Formula; Symmetry; Case; Functional; Result
C-type lanthana; -; Al substitutional on La (Al_{La}), 24d site, 6-fold O coordination, mean distance 2.45 Å; DFT (r2SCAN); "nearest-neighbor Al-O distance (charge state -2) 1.84 Å; Al displacement from the ideal lattice site, charge state -2 1.33 Å"
hafnia (HfO2); No. 29; Al interstitial defect (Al_{i}); DFT (r2SCAN); "nearest-neighbor Al-O distance (charge state -2) 1.84 Å; nearest-neighbor Al-O distance (charge state -3) 1.84 Å"